DFT results

BaSc2F8 (C2/m), electron carriers; HSE06+SOC (remark: The electrons are so heavy that they may hop rather than move in bands, which the calculation assumes); Seebeck coefficient at 600 K and a carrier concentration of 1e+18 cm⁻³ -820 uV/K; Seebeck coefficient at 600 K and a carrier concentration of 1e+19 cm⁻³ -621 uV/K; Seebeck coefficient at 600 K and a carrier concentration of 1e+20 cm⁻³ -423 uV/K; Seebeck coefficient at 600 K and a carrier concentration of 1e+21 cm⁻³ -225 uV/K
MoO3 (molybdic oxide) (Pc), hole transport; r²SCAN+SOC; Seebeck coefficient at 600 K and a carrier concentration of 1e+18 cm⁻³ 712 uV/K; Seebeck coefficient at 600 K and a carrier concentration of 1e+19 cm⁻³ 513 uV/K; Seebeck coefficient at 600 K and a carrier concentration of 1e+20 cm⁻³ 315 uV/K; Seebeck coefficient at 600 K and a carrier concentration of 1e+21 cm⁻³ 118 uV/K
C4H5ON2I (P-1), electron carriers; HSE06+SOC; Seebeck coefficient at 600 K and a carrier concentration of 1e+18 cm⁻³ -724 uV/K; Seebeck coefficient at 600 K and a carrier concentration of 1e+19 cm⁻³ -526 uV/K; Seebeck coefficient at 600 K and a carrier concentration of 1e+20 cm⁻³ -328 uV/K; Seebeck coefficient at 600 K and a carrier concentration of 1e+21 cm⁻³ -135 uV/K
NbOI3 (niobium(V) oxytriiodide) (C2), electron carriers; r²SCAN+SOC (remark: The undoped crystal's own electrons and holes change the coefficient by 10 μV/K or more up to 10¹⁸ per cm³ at 600 K and up to 10¹⁹ at 900 K, and the second set's often at heavier doping and lower temperature too. Those values, of which some even have their sign reversed, hang on the gap, and on giving electrons and holes the same relaxation time. r2SCAN usually makes a gap too narrow. HSE06 gives these bands a gap of 1.42 eV); Seebeck coefficient at 600 K and a carrier concentration of 1e+18 cm⁻³ -701 uV/K; Seebeck coefficient at 600 K and a carrier concentration of 1e+19 cm⁻³ -546 uV/K; Seebeck coefficient at 600 K and a carrier concentration of 1e+20 cm⁻³ -347 uV/K; Seebeck coefficient at 600 K and a carrier concentration of 1e+21 cm⁻³ -143 uV/K